When a Ga atom (neighbours O at 1.84, 1.85, 1.86 and 1.86 Å; nearest metal In at 3.04 Å; 1.95 Å from the defect) at an O vacancy (charge +2; the missing O was bonded to 2 In, 1 Ga and 1 Zn; nearest metals Zn at 1.9 Å, Ga at 2.0 Å, In at 2.3 Å, In at 3.1 Å and In at 3.6 Å) in low-density amorphous InGaZnO4 (5.24 g/cm³) is calculated with r2SCAN ΔSCF (remark: not checked against measurements; a learned potential made the glass; includes a lasting rearrangement of the glass; without the cell's charged background, about 0.2 eV higher per unit of positive charge), the Ga 2p chemical shift in binding energy, referenced to the average of all Ga sites in the defect-free film is -0.56 eV.